We ran DFT-r2SCAN on an O atom (bonded to 1 In and 3 Zn; 2.73 Å from the defect) at interstitial H (charge -1; as a hydroxyl; nearest metals Zn at 2.7 Å, In at 2.7 Å, Zn at 2.8 Å, Zn at 3.1 Å and Zn at 3.1 Å) in a-InZnO (In:Zn = 1:2) (remark: such values missed their lab check; a learned potential made the glass; it may ionize in a larger cell; metals trap two of the electrons, and in HSE06 such forms are almost never as stable as charge +1; includes a lasting rearrangement of the glass) and found that its NQCC C_Q for ¹⁷O is 3.19 MHz and its asymmetry parameter of the nuclear quadrupole interaction is 0.37.
We ran r2SCAN-D4//ωB97X-D3(BJ) on the pre-reaction complex of the gas-phase ligand exchange Sn(C2H5)2(CH3)2 + Zn(C2H5)2 → Sn(C2H5)3(CH3) + Zn(C2H5)(CH3) (2S+1 = 1) (remark: not checked against measurements) and found that its H − H(separated reactants) at 298 K is -15.1 kJ mol⁻¹.
When the reaction of HfCl3I with HI to form HfCl2I2 and HCl in the gas phase is calculated with transition-state theory with Eckart tunneling on CCSD(T)//ωB97X-D3(BJ) (remark: the same calculation in ωB97M-V missed its lab check on rates; its basis overbinds saddles with such heavy atoms, so the barrier is probably too low), the decadic logarithm of the reaction rate constant in cm³ per molecule per second at 100 °C in the high-pressure limit is -18.6, the decadic logarithm of the reaction rate constant in cm³ per molecule per second at 200 °C in the high-pressure limit is -17.4, the decadic logarithm of the reaction rate constant in cm³ per molecule per second at 300 °C in the high-pressure limit is -16.6 and the decadic logarithm of the reaction rate constant in cm³ per molecule per second at 400 °C in the high-pressure limit is -16.0.
When the reaction (CH3)3CNH2* → CH3C(CH2)(CH3)NH2* + H* on Ru(0001) precovered with 2.0 CH2CHCHCH2 per nm² (1.02 nm² cell) is calculated with r2SCAN+rVV10//rev-vdW-DF2 (remark: the same calculation in rev-vdW-DF2 missed its lab check on clean surfaces' barriers; any barrier to entering the layer is left out), the energy of the activated complex relative to the reactant in the gas phase is -0.48 eV.
When the reaction N-SiH2Cl* + NH3 + NH3 → N-SiH2(NH2)* + NH3·HCl (co-reactant's ligand exchange; following N-H* + SiH2Cl2 → N-SiH2Cl* + HCl; the grafted Si is bonded to one NH of the surface) on β-Si3N4(0001) terminated with 6.0 NH2 and 6.0 NH groups per nm² (surface supercell of 1.50 nm²) is calculated with ωB97M-V//r2SCAN+rVV10 with a CCSD(T) cluster correction (remark: r2SCAN+rVV10 missed its lab check on barriers), the reaction barrier, largest energy increase from a minimum to a saddle is 0.43 eV, the apparent barrier referenced to separated reactants is -0.18 eV and the reverse activation energy, taken as the largest rise from a minimum to a saddle point is 0.23 eV.
We ran PBEsol ΔSCF on r2SCAN+rVV10 geometries on an Al atom (bonded to 3 C, and to O of the surface) of intact adsorbed Al(iBu)3 on hydroxylated (0001) surface of α-Al2O3 with a bridging OH density of 15.3 nm⁻² (adsorption density 0.73 nm⁻²) (remark: not checked against measurements) and found that its core-level Al 2p3/2 binding-energy shift (relative to Al bonded to 3 C in gaseous Al(iBu)3) is -2.05 eV.
When an O atom (bonded to 3 Al at 1.77 to 1.87 Å; 4.3 Å from the defect's centre; 4.6 Å into the amorphous Al2O3 from the interface) at an O vacancy (charge 0; 0.4 Å into the amorphous Al2O3 from the interface) in a stack of amorphous InGaZnO4 with an amorphous Al2O3 overlayer is calculated with r2SCAN ΔSCF on HSE06 geometries (remark: atoms' shifts narrowly missed their lab check; one small model of the interface; includes a wider rearrangement of the stack), the O 1s core-level shift with respect to the mean binding energy in the interior of a-Al2O3 without the defect is -0.77 eV.
We ran PBEsol ΔSCF on HSE06 geometries on an added O atom (bonded to 1 O at 1.45 Å, 1 Zn at 2.12 Å and 1 Hf at 2.21 Å; 1.0 Å into the amorphous HfO2 from the interface) at interstitial O (charge 0; 1.0 Å into the amorphous HfO2 from the interface) in a stack of amorphous In3GaZn2O8 with an amorphous HfO2 overlayer (remark: atoms' shifts narrowly missed their lab check; one small model of the interface) and found that its O 1s core-level shift with respect to the mean binding energy in the interior of a-HfO2 without the defect is 1.60 eV, its initial-state term of the O 1s XPS chemical shift, measured from the mean peak position within the amorphous HfO2 layer of the model without the defect is 1.62 eV and its final-state shift ΔEFS(O 1s) vs. the mean line inside a-HfO2 without the defect is -0.02 eV.
We ran DFT-HSE06 on the point defect Au_Ga in zincblende GaP (energetically preferred configuration in each charge state) (remark: the spin is unsure; not checked against measurements) and found that its formation energy relative to the unstrained crystal at -1.5% hydrostatic volume strain, defect charge 0 is 22 meV, its formation energy relative to the unstrained crystal at +1.5% hydrostatic volume strain, defect charge 0 is -22 meV, its change in defect formation energy at -2% biaxial strain in the (001) plane, most favorable orientation, charge state 0 is -109 meV, its change in defect formation energy at +2% biaxial strain in the (001) plane, most favorable orientation, charge state 0 is -116 meV, its change in defect formation energy at -1% strain under uniaxial stress along [110] for charge state 0, most favorable orientation is -14 meV and its change in defect formation energy at +1% strain under uniaxial stress along [110] for charge state 0, most favorable orientation is -65 meV.
We ran r2SCAN ΔSCF on a Zn atom (with a share of the trapped electrons; neighbours O at 1.91, 1.95 and 2.02 Å; nearest metal In at 2.60 Å; 2.06 Å from the defect) at an O vacancy with one H 3.1 Å away (charge -1; as H on metal; the missing O was bonded to 2 Ga and 1 Zn; the metals nearest to the vacant site are In at 1.8 Å, Zn at 2.1 Å, Ga at 2.7 Å, In at 3.0 Å and Ga at 3.1 Å) in non-crystalline In–Ga–Zn oxide with [In]:[Ga]:[Zn] = 1:1:2 (remark: not checked against measurements; a learned potential made the glass; it may ionize in a larger cell; metals trap two of the electrons, and in HSE06 such forms are almost never as stable as charge +1; without the cell's charged background, about 0.2 eV higher per unit of positive charge) and found that its Zn 2p core-level binding energy shift relative to the Zn average in the defect-free film is -0.37 eV.
When the band of the bend of OH bonded to Si (the higher in wavenumber of 2 such; one mode per cell) at the reacting site before the step Ta-O-H* + HfCl4 → Ta-O-HfCl3* + HCl (earlier: TaCl5 binds at O-H and loses Cl as HCl, then H2O replaces the grafted group's Cl with OH, releasing HCl (four times)) on (101) surface of α-cristobalite SiO2 with 4.9 Q³ silanols/nm² (simulation cell of 1.6 nm²) is calculated with rev-vdW-DF2 (remark: not checked against measurements), the infrared intensity per cell for polarization perpendicular to the surface is 33 km/mol.
Experimentally, ZnSe (F-43m) has a defect level above the valence band of 0.44 eV (for Cr, single donor (0/+)) and a defect level above the valence band of 0.46 eV (for Cr, donor (0/+), substitutional on cation site). We ran HISS on the point defect Cr_Zn in zincblende ZnSe (spin state with total moment 3 μB for defect charge +1 and 4 μB for defect charge 0) (remark: this method missed its lab check) and found that its donor level (+1/0) above Ev is 0.32 eV and its donor level (+1/0) below Ec is 2.54 eV.
We ran DD-PBE0 on HSE06 geometries on the Sc_Hf–F_O complex in m-HfO2 (charge -1, spin 1/2, on the O site with 3 Hf at a mean 2.08 Å, about C1 symmetry, nucleus: Sc with 6 O at 2.05 to 2.31 Å and 1 F at 2.19 Å, part of the defect, 4.21 Å from the atom with the most spin) and found that its Voronoi spin population of the atom is 0.001 electrons.
When an O atom (bonded to 3 Ga at 1.81 to 1.90 Å) in non-crystalline In–Ga–Zn oxide with [In]:[Ga]:[Zn] = 2:3:1 (defect-free, melt-quenched sample 6) is calculated with r2SCAN with semicore states (remark: such values missed their lab check; a learned potential made the glass), the NQCC C_Q for ¹⁷O is 6.08 MHz.
We ran r2SCAN on HSE06 geometries on the O_N–Mg_B complex in hexagonal BN (at the measured lattice, charge +1, spin 1/2, about Cs symmetry, nucleus: N with 3 B at 1.44 to 1.45 Å, 2.43 Å from the atom with the most spin, mean of 2 alike, the higher in isotropic coupling's size of 2 such) (remark: in a test radical the isotropic part was over 25% off the all-electron value) and found that its ¹⁴N Fermi contact hyperfine constant is 6.00 MHz and its dipolar hyperfine coupling T of ¹⁴N (A∥ = A_iso + 2T) is 1.91 MHz.
When an In atom (bonded to 6 O; 3.15 Å from the defect) at interstitial H (charge -1; as H on metal; nearest metals In at 1.8 Å, In at 1.9 Å, In at 3.1 Å, In at 3.3 Å and Ga at 3.4 Å) in amorphous In-Ga-Zn oxide (In:Ga:Zn = 3:1:1) is calculated with DFT-r2SCAN (remark: such values missed their lab check, which had only other elements; a learned potential made the glass; usually not the lowest form at this charge), the C_Q(¹¹⁵In) is -246 MHz and the asymmetry parameter of the nuclear quadrupole interaction is 0.87.
When rutile TiO2 with 1 V for Ti and 1 N for O in 16 formula units (lowest arrangement found, stress-free, space group Cm, the ideal rutile cell's axes a ≤ b) is calculated with r2SCAN+rVV10 (remark: not checked against measurements), the unit cell parameter a is 4.588 angstrom, the cell parameter along the b axis is 4.588 angstrom, the c-axis length is 2.949 angstrom, the unit-cell volume per formula unit (V/Z) is 31.03 Å³ and the maximum deviation of the cell angles from 90° is 0.3 °.
When an isolated [001] wire in vacuum, 1.28 nm in diameter, of Si2 Ti1 (#70) (crystal axes a, b, c in increasing length, each repeating unit containing 78 atoms as Ti26Si52) is calculated with DFT-r2SCAN (remark: not checked against measurements; partly reconstructed from the ideal cut; magnetic here, unlike the bulk, perhaps spuriously), the energy per atom relative to the bulk crystal at 0 K is 0.542 eV atom⁻¹ and the effective surface energy γ_eff at 0 K (excess energy per nominal area) is 1.98 J m⁻².
When the point defect Ag_In in cubic In2O3 (6-fold O-coordinated In site, mean distance 2.18 Å, total magnetic moment 1 μB for q = +1 and 0 μB for q = 0, metastable configuration for q = 0) is calculated with DFT-r2SCAN (remark: a lower electronic state was found; the host also self-traps holes; from an extrapolated curve; such barriers missed their lab check, and real ones can be far lower), the classical thermal barrier for hole capture from the 1D configuration-coordinate model, starting charge state 0 is 0.00 eV.
When the first intermediate in the aqueous cleavage of the Si-Ge bond of Si(OH)3-Ge(GeH3)3 (a cluster model of SiGe) by HF2⁻ (3 further explicit waters, etchant at 1 mol/L, associative path; at this point: adduct) is calculated with B3LYP-D4/C-PCM, the Si–Ge distance to the leaving group is 2.409 angstrom, the length of the new Si-F bond is 1.811 angstrom and the angle between the newly bound group and the leaving group at the reaction center is 87 °.
When the gas-phase ligand exchange Ta(N(CH3)2)5 + SiH2Cl2 → Ta(N(CH3)2)4Cl + SiH2ClN(CH3)2 is calculated with r2SCAN-D4//ωB97X-D3(BJ) (remark: not checked against measurements), the enthalpy of the singlet transition state for step 2 of 2 relative to the separated reactants at 298 K is -11.9 kJ mol⁻¹.
When the gas-phase dissociation Te(OiPr)2 → Te(OiPr) + OiPr is calculated with B2GP-PLYP-D3(BJ)//ωB97X-D3(BJ) (remark: not checked against measurements), the bond dissociation energy at 0 K is 2.49 eV.
We ran RPBE//rev-vdW-DF2 on CHC adsorbed on Ru/Si-terminated CsCl-type RuSi(110) precovered with 9.3 SiCl per nm² (A = 0.97 nm²) (remark: the same calculation in rev-vdW-DF2 missed its lab check on clean surfaces; the surface itself rearranges; the layer rearranges into a lower form than its reference) and found that its E_f (vs. CH4(g), H2(g)) is 5.92 eV and its ΔΔE_ads vs. clean surface (positive = weaker binding) is 1.94 eV.
When SiHCl3 on Si-terminated CoSi2(111) with 0.7 iPr-DAD nm⁻² preadsorbed (1.49 nm² cell, iPr-dad: 1,4-diisopropyl-1,4-diazabutadiene) is calculated with r2SCAN+rVV10//rev-vdW-DF2 (remark: the same calculation in rev-vdW-DF2 missed its lab check on clean surfaces), the energy of adsorption (negative = exothermic) is -0.50 eV.
We ran r2SCAN+rVV10//rev-vdW-DF2 on the reaction Cu(iPr-amd)* → Cu* + iPr-amd* on Al-terminated θ-CuAl2(001) precovered with 5.5 C2H5 per nm² (1.83 nm² cell, iPr-amd: N,N'-diisopropylacetamidinate) (remark: the same calculation in rev-vdW-DF2 missed its lab check on clean surfaces' barriers; the surface itself rearranges; the layer rearranges into a higher form than its reference, and a lower one may exist) and found that its energy of the activated complex relative to the reactant in the gas phase is -1.64 eV and its ETS(covered) − ETS(clean), both relative to the gas phase is 2.30 eV.
When an O atom (bonded to 1 In and 2 Ga at 1.83 to 2.21 Å) in amorphous In-Ga oxide (In:Ga = 2:1) (defect-free, quenched sample 4) is calculated with r2SCAN with semicore states (remark: such values missed their lab check; a learned potential made the glass), the NQCC C_Q for ¹⁷O is 4.94 MHz.
We ran vdW-DF2 on RuO4 on the bare nickel (111) surface (coverage 1.20 × 10¹⁴ cm⁻², molecular state) and found that its minimum Ru-Ni distance between adsorbate Ru and surface Ni is 2.72 angstrom.
We ran rev-vdW-DF2 on the reaction SiCl4* → SiCl3* + Cl* on Si-terminated NiSi2(111) precovered with 3.5 CH3 per nm² (1.15 nm² cell) (remark: this method missed its lab check on clean surfaces' barriers; the saddle is mainly another motion than the bond's breaking) and found that its reaction barrier measured from the adsorbed reactant is 0.89 eV, its reverse activation energy relative to the separately adsorbed products is 1.75 eV, its energy of the activated complex relative to the reactant in the gas phase is 0.45 eV and its ETS(covered) − ETS(clean), both relative to the gas phase is 0.24 eV.
We ran r2SCAN+rVV10//rev-vdW-DF2 on the reaction MoHCp2Cl* → MoCp2Cl* + H* on Mo(110) (remark: this method puts whole depositions too far uphill; an adsorbate's ring lies on the surface, and has nearly left its metal) and found that its energy change of the surface reaction, each species adsorbed on its own is -0.05 eV.
When the gas-phase protolysis RhF6 + H2O2 → Rh(OOH)F5 + HF is calculated with ωB97X-D3(BJ), the ΔS‡ (298 K, 1 bar, doublet path, vs. separated reactants) is -122.1 J/(mol K) and the zero-point energy of the doublet transition state relative to the separated reactants is -3.7 kJ mol⁻¹.
We ran DFT-r2SCAN on the Li_Ga–B_Ga complex in wurtzite GaN (charge -1, C1 symmetry, local vibrational mode: the 2nd highest of 9) (remark: may lie within the host's longitudinal optical band) and found that its harmonic frequency is 762 cm-1 and its harmonic LVM frequency for ¹⁰B instead of ¹¹B at the defect B site is 777 cm-1.
We ran ωB97X-D3(BJ) on the transition state of the gas-phase reaction Hf(CH3O)3Cp + SiH(OSiH3)3 → HfH(CH3O)3 + Si(OSiH3)3(cyclo[CHCHCHCHCH]) (singlet path; second reactant: a molecular model of a hydride; surface modeled: silica) (remark: another of the model's groups binds in the highest saddle, which may lie too low) and found that its breaking Hf–C bond length is 2.50 angstrom, its Mayer bond order of the breaking Hf–C bond is 0.65, its breaking Si–H bond length is 1.51 angstrom, its Mayer bond order of the breaking Si–H bond is 0.72, its length of the developing hafnium–hydrogen bond is 2.18 angstrom and its Hf–H Mayer bond order (forming bond) is 0.23.